Computed values

HISS run on RuPS in #14 finished: calculated band gap = 1.60 eV